DFT results

| Formula | Space group | System | Method | Result |
|---|---|---|---|---|
| Cu4In3GaO8 | P-3m1 | - | r2SCAN | average electron effective mass 0.49 mₑ |
| Ca3CoO6 | C2/m, #12 | - | r2SCAN | average DOS within approximately ±0.2 eV of the Fermi level 0.519 states/eV per atom; spin polarization near the Fermi level -99.98 %; maximum local spin moment 1.716 Bohr magnetons |
| NbW4TiC6 | P-6m2 | - | PET-OMat-S (machine-learned potential) | bulk elastic modulus 325 GPa |
| TiZrNi | I4mm, #107 | - | r2SCAN | formation energy -0.24 eV atom⁻¹ |
| ZrAgAl | P-6m2, #187 | ε_[0001] = -0.75%, uniaxial | PBEsol | lowest q = 0 optical phonon frequency ν_opt (minus sign if imaginary) 108.4 1/cm |
| CaZnCN | P4/nmm, #129 | - | SCAN | average DOS within approximately ±0.2 eV of the Fermi level 0.218 states/eV per atom |
| LiMoOsAl | F-43m | -1.2% biaxial strain in the (001) plane | PET-OMat-S (machine-learned potential) | total energy per atom referenced to zero strain 3.157 meV atom⁻¹; average of the two in-plane principal stresses (tension taken as positive) -3.005 GPa |
| ordered Sn0.5Si0.125Ge0.375 | Pmm2, #25 | [001]–[100] shear strain: +6.75% | PET-MAD-S 1.6 (machine-learned potential) | lowest q = 0 optical phonon frequency ν_opt (minus sign if imaginary) 39.51 1/cm |